Computed values

| compound | space group | theory | shear modulus [GPa] | Young's modulus [GPa] |
|---|---|---|---|---|
| TlAuThTe3 | Cmcm | r2SCAN+rVV10 | 14 | 36 |
| Eu2CuBe3Ge4 | P-4m2 | r²SCAN | 56.8 | 139 |